compound & space group & system & functional & result \\
\hline
In$_{4}$Ga$_{4}$Se$_{7}$Te & Pm & - & r2SCAN+D3(BJ) & a 6.803 angstrom; cell parameter along the b axis 3.926 angstrom; length of lattice vector c 16.68 angstrom \\
K$_{2}$Pd$_{3}$Te$_{4}$ & Fmmm & point defect $\mathrm{Se_{Te}}$, 1 in 16 & r²SCAN & a 6.592 angstrom; cell parameter along the b axis 11.91 angstrom; length of lattice vector c 13.90 angstrom; ⟨d⟩ from the doped site to its 3 NNs 2.491 angstrom; ΔV/V (per-atom volumes) -0.897 % \\
Ga$_{6}$AlP$_{6}$As & R3m & point defect $\mathrm{Si_{Ga}}$ (site 3 of 6), 1 in 18 & r²SCAN & a 3.880 angstrom; length of lattice vector c 66.31 angstrom; ⟨d⟩ from the doped site to its 4 NNs 2.312 angstrom; ΔV/V (per-atom volumes) -0.337 % \\
Pt$_{2}$Al$_{3}$ & P$\bar{3}$m1 & point defect $\mathrm{Zn_{Pt}}$, 8.33% Zn & r²SCAN & a 4.231 angstrom; length of lattice vector c 5.163 angstrom; ⟨d⟩ from the doped site to its 11 NNs 2.736 angstrom; ΔV/V (per-atom volumes) 0.386 % \\
Ca$_{2}$RuRh$_{3}$Si$_{4}$ & P$\bar{4}$m2 & - & r²SCAN & a 4.103 angstrom; length of lattice vector c 9.917 angstrom \\
CdAlAsS & R3m & - & HSE06 & a 4.064 angstrom; length of lattice vector c 20.08 angstrom; crystal density 4.274 g/cm3; average nearest-neighbor distance 2.403 angstrom; mean bond length at the Al site for 4-fold coordination 2.422 angstrom \\
K$_{4}$HClBr$_{2}$ & P2/m & point defect $\mathrm{O_{Cl}}$, 1 in 4 & HSE06 & a 7.772 angstrom; cell parameter along the b axis 4.481 angstrom; length of lattice vector c 7.762 angstrom; ⟨d⟩ from the doped site to its 6 NNs 2.971 angstrom; ΔV/V (per-atom volumes) -2.528 % \\
Ga2SSeTe & Cc & - & r²SCAN & a 11.81 angstrom; cell parameter along the b axis 6.962 angstrom; length of lattice vector c 7.678 angstrom \\